{"compound": "Cu₄Mg₂V₆O₂₁", "space_group": "P1, #1", "method": "r²SCAN", "VB effective density of states at 300 K [cm⁻³]": 4.3e+20, "separation of the two highest valence bands in the VBM spin channel [eV]": 0.01, "absolute VBM↑–VBM↓ separation [eV]": 0.06}
{"compound": "ScCoRuGe", "space_group": "F4̄3m, #216", "method": "r²SCAN", "minimum Co–Ge interatomic distance [Å]": 2.61, "minimum Sc–Co interatomic distance [Å]": 2.61, "minimum Sc–Ru interatomic distance [Å]": 2.61}
{"compound": "BaBe₈As₆", "space_group": "R3̄, #148", "method": "r²SCAN", "minimum Be–As interatomic distance [Å]": 2.18, "minimum Ba–Be interatomic distance [Å]": 3.24}
{"compound": "Sc₈Te₃", "space_group": "C2/m, #12", "method": "r²SCAN", "saturation magnetic polarisation Js [T]": 0.008, "spin polarization of the density of states at the Fermi level [%]": -6}